DFT results

Zn3N2 in R-3c, No. 167 / DFT (PBEsol) / C33 188.4 GPa / C44 37.01 GPa / ν_VRH 0.358 / longitudinal wave velocity of the polycrystalline aggregate 5.716 km/s / isotropic aggregate VS 2.686 km/s / elastic Debye temperature θD 402.3 K
MnZr3O8 in R-3m, on the lattice of MnRh3O8 / r²SCAN+rVV10 / magnetic moment per atom 0.25 μB/atom
SrGeCl6 in R-3m, No. 166 / PET-MAD-S 1.6 (machine-learned potential) / ΔEf -1.59 eV/atom
Tl2PbBr4 in C2/m / HSE06 hybrid DFT / mass per unit volume 5.817 g/cm^3 / average distance from each atom to its closest neighbor 3.116 Å / a-axis lattice constant 14.97 Å / b 4.398 Å / cell length c 9.420 Å / ∠(a, c) of the conventional cell 120.5 degrees